Calculated properties

defect complex of an oxygen vacancy and an added sulfur atom near the a-SiO2/a-InGaZnO4 heterointerface, within non-crystalline InGaZnO4, 3.3 Å from interface no. 1 by DFT (r2SCAN) (remark: one site in one model; shallow levels aren't counted; the passivant doesn't stay bonded at the defect; includes a wider rearrangement of the stack; a more oxidized form may be more stable) -> stable charge across the gap of amorphous InGaZnO4 6 e